First-principles data

| formula | symmetry | theory | result |
|---|---|---|---|
| OsNbO4 | P21212 | DFT (r2SCAN) | volume 11 Å³/atom |
| CoTiMoS6 | P2/m | r²SCAN+rVV10 | D_calc 3.99 g/cm3; formation energy with respect to competing phases 181 meV per atom; cohesive energy (E_coh) 4.64 eV atom⁻¹; DOS(EF) 0.21 per eV per atom |
| CoNi3Ge2 | P21/m | DFT (r2SCAN) | shear modulus 69 GPa; Young's modulus 185 GPa |
| Ta2S5 | Pm | r²SCAN+rVV10 | ΔHf -1.1 eV atom⁻¹ |